Computed values

(1 0 1) Cu4 Ru1 Y5 surface (#123), 10.0 Å film; rev-vdW-DF2; work function φ 3.61 eV
(0 1 0) Ni1 Se1 Si1 surface (#29), 11.4 Å film; HSE06; IP 5.54 eV
Ag1 Br2 I1 (#12); LDA (VWN) (remark: doubtful: the gap is so narrow that the bands may be inverted); directional harmonic mean hole mass ⟨1/m<sub>h</sub>*⟩⁻¹ 1.227 m_e
Ga1 In9 Mg2 (#123), Sn-for-Mg substitution, 1 in 4; r2SCAN; cell parameter a 4.637 Å; cell parameter along the c axis 13.81 Å; average of the 12 shortest interatomic distances from the doping site 3.317 Å; lattice volume change on a per-atom basis 2.004 %
C4 Hf1 Mo1 Nb2 (#12); PBEsol; bulk modulus B 309 GPa
Ag1 In2 Sb1 Te2 (#8), Ge-for-In substitution, 1 in 12; HSE06 (remark: doubtful: it includes the strain energy of another functional's geometry); ΔE<sub>sub</sub> 1.53 eV
Al8 Mg1 Ni4 (#12), neutral Mg antisite on the Ni site, 26-atom cell, from the pure elements; LDA (remark: doubtful: it includes the strain energy of another functional's geometry); formation enthalpy 2.48 eV
Cd1 Se2 Te1 Zn2 (#8), neutral Zn-site vacancy (site 3 of 4), 36-atom cell, from the pure elements; WC (remark: doubtful: it includes the strain energy of another functional's geometry); formation enthalpy 2.72 eV
Ca2Ni2Ge (C2/c); PBEsol; Debye temperature from elastic constants 330.7 K
C3 Si2 Ti1 (#8), neutral C-site vacancy (site 2 of 6), 48-atom cell; DD-r2SCANH; calculated maximum bandgap in the neighbourhood of the Fermi energy 0.951 eV; calculated gap between the highest occupied and lowest unoccupied levels 0.951 eV; net spin magnetic moment per cell 2 μB; maximum atom-resolved spin moment 0.538 μB
O4 Pt1 Ru1 (#109), neutral Ru-site vacancy, 24-atom cell, from the pure elements; r2SCAN+D3(BJ); formation enthalpy 5.27 eV
AuAg3 (Cmcm), (001) surface, 7.1 Å film; PBEsol; surface energy 1.02 J/m2